Calculated properties

r²SCAN on HSE06 geometries predicts that silicon-site silver (Ag_Si) in 4H-carborundum (4H polytype, charge -2, spin 1/2, on the hexagonal site of Si, about C1 symmetry, nucleus: Ag with 4 C at 2.14 to 2.16 Å, part of the defect, 2.15 Å from the atom with the most spin) (remark: transition-metal guests' couplings missed their lab check; the orbital term is left out, and may be large) has a b(¹⁰⁷Ag) (A∥ = a + 2b) of -19.2 MHz.